DFT results

1. N1 Zr1 in Fm3̄m, W solute, rich limits set by the pure elements or spontaneous vacancies, ignoring other compounds: PBEsol on r²SCAN geometries (remark: the same calculation in r2SCAN missed its lab check) Zr-rich equilibrium activation enthalpy of diffusion via V_Zr, with its most stable site as the zero of energy 6.90 eV, activation energy for Zr-vacancy-mediated diffusion at equilibrium under N-rich conditions, referenced to the most stable site 3.93 eV